DFT results

compound & symmetry & case & theory & remark & surface formation energy [J/m²] \\
\hline
Ge₂N₂O & Cmc2₁ & (010)-oriented surface, film thickness 5.8 Å & PBE+D3 & doubtful: it includes the strain energy of another functional's geometry & 1.6 \\